Computed values

formula  space group  case  theory  result
NbWS₂Se₂  -  ultrathin sheet  r²SCAN  density of states within about 0.2 eV of the Fermi energy 0.442 states/eV per atom
monoclinic ordered Hf₀.₅Zr₀.₅O₂  P2₁/m  -1.6% (001) biaxial strain  PBEsol  a 5.071 Å; unit-cell edge length b 3.513 Å; c lattice constant 7.229 Å; ρ_calc 8.605 g/cm^3; mean distance to the closest neighbouring atom 2.065 Å; smallest first-neighbour distance of zirconium 2.065 Å